Simulation summary

La₂RuB₁₀ in Pbam by r²SCAN -> interband ε2 (0.5 eV) 3.8, interband ε2 (0.75 eV) 5.1, interband ε2 (1 eV) 12, interband ε2 (1.25 eV) 19, interband ε2 (1.5 eV) 15, interband ε2 (2 eV) 12